Calculated properties

* GePdPtSi (space group Pmn21): PBE density of states within about 0.2 eV of the Fermi level 0.268 states/eV per atom
* Pd3AlPb2Br2 (space group Imm2), on the lattice of Pd3AlPb2I2: LDA (remark: doubtful: the k-mesh, or the interpolation on it, may be too coarse) density of states within about 0.2 eV of the Fermi level 0.330 states/eV per atom
* TaHfSe2S2, sheet: PW91 density of states within about 0.2 eV of the Fermi level 0.336 states/eV per atom
* GeNiSiZr (space group Pm): r2SCAN density of states within about 0.2 eV of the Fermi level 0.515 states/eV per atom